DFT results

A C atom (bonded to 2 O and C, and to Si of the surface) of intact adsorbed acetic acid on clean C54 TiSi2(001) surface (adsorbate coverage of 0.64 per nm²) was studied in PBEsol ΔSCF on r2SCAN+rVV10 geometries (remark: its lab check passed, but had no case like this; the thin slab distorts; the surface is metastable, as it has a lower form), where its C 1s BE (vs. EF, one-point calibration to experiment) equals 287.31 eV.
A C atom (in C2H6Si; bonded to 3 H and Si; one of 2 alike) of reacted SiMe3Cl (split into C2H6Si (on Co), CH3 (on Co) and Cl (on Co)) on clean (0001) surface of cobalt (adsorbate coverage of 1.19 per nm²) was studied in r2SCAN ΔSCF on r2SCAN+rVV10 geometries (remark: its lab check passed, but had no case like this; other products may be lower), where its C 1s BE (vs. EF, one-point calibration to experiment) equals 283.73 eV.
A C atom (bonded to 2 H, O and C; one of 3 alike) of gaseous triethoxyborane (B(OEt)3) (isolated, in vacuum) was studied in PBEsol ΔSCF on r2SCAN+rVV10 geometries, where its C 1s binding energy (referenced to the vacuum level, calibrated to one measured line) equals 292.01 eV and its C 1s chemical shift referenced to the carbon atom bonded to 4 H in the free CH4 molecule equals 1.17 eV.
Within r2SCAN ΔSCF on r2SCAN+rVV10 geometries, a C atom (bonded to H and 2 C, and to Ir of the surface; one of 4 alike) of intact adsorbed benzotriazole on clean (111) surface of iridium (adsorbate coverage of 0.98 per nm²) (remark: its lab check passed, but had no case like this) is found to have a C 1s BE (vs. EF, one-point calibration to experiment) of 284.38 eV.
Within r2SCAN ΔSCF on r2SCAN+rVV10 geometries, a C atom (in C2H5; bonded to 2 H and C, and to Rh of the surface) of the adsorbed product of the step ZnEt2 → ZnEt* + Et* on clean (111) surface of rhodium (adsorbate coverage of 1.01 per nm²) (remark: its lab check passed, but had no case like this; the product may have lower forms) is found to have a C 1s BE (vs. EF, one-point calibration to experiment) of 282.94 eV.
Within r2SCAN ΔSCF on r2SCAN+rVV10 geometries, a C atom (in a molecule with no bond to the surface; bonded to 3 H and C; 1.5 Å above the adsorbate-free surface's top heavy atom) of intact adsorbed (3-aminopropyl)triethoxysilane on amorphous SiO2 with 4.1 Si-CH3 per nm² (coverage 0.69 per nm²) (remark: its lab check passed, but had no case like this; one small patch, and a learned potential made the glass) is found to have a BE(C 1s) relative to E_vac of the surface prior to adsorption (single-line experimental calibration) of 289.61 eV.
A C atom (bonded to H, N and C, and to Al and Ru of the surface) of intact adsorbed pyridine on clean (110) surface of RuAl (adsorbate coverage of 1.00 per nm²) was studied in RPBE ΔSCF on r2SCAN+rVV10 geometries (remark: its lab check passed, but had no case like this), where its C 1s BE (vs. EF, one-point calibration to experiment) equals 284.99 eV.
A C atom (in C5H5; bonded to H and 2 C, and to Al of the surface) of reacted ZrCp(NMe2)3 (split into C6H18N3Zr (on Al and O) and C5H5 (on Al)) on clean α-Al2O3(0001) surface (adsorbate coverage of 0.73 per nm²) was studied in PBEsol ΔSCF on r2SCAN+rVV10 geometries (remark: its lab check passed, but had no case like this; other products may be lower), where its BE(C 1s) relative to E_vac of the surface prior to adsorption (single-line experimental calibration) equals 288.40 eV.